Simulation summary

PBEsol run on Cs5F4Cl in C2/m, (110) surface, 8.1 Å film finished: valence band maximum below the vacuum level = 5.20 eV
HSE06 run on MgSc2Zn in P4mm finished: density of states within about 0.2 eV of the Fermi energy = 0.607 states/eV per atom, ⟨vF⟩ = 4.615 10⁵ m/s
optB86b-vdW run on PtTeCl2 in P2_1/m, antimony substituting for platinum, 1/8 substitution finished: M_tot per cell = 0.998 μ_B, max. atomic spin moment ms = 0.140 μ_B
MACE-MPA-0 (machine-learned potential) run on In2B2As3Sb in Cm (remark: doubtful: it relaxed to a cell whose proportions differ from the given one's by over 8%) finished: bulk modulus B0 = 59 GPa
LDA run on NbIr4Al5 in P4/mmm, tin substituting for aluminum (site 3 of 3), 1/20 substitution finished: density of states within about 0.4 eV of the Fermi energy = 0.321 states/eV per atom
PBEsol run on YSc2Pd4Zn in R-3m, (11-20) surface plane, film thickness 11.4 Å finished: surface energy = 1.28 J m⁻²
r²SCAN+rVV10+SOC run on CaAgCuSi2 in I-4m2, (100) surface plane, film thickness 8.2 Å finished: surface energy = 1.36 J m⁻²
HSE06 run on SrCa2Zn2Si2 in R-3m, (11-20) surface plane, film thickness 10.4 Å (remark: doubtful: it includes the strain energy of another functional's geometry) finished: surface energy = 0.94 J m⁻²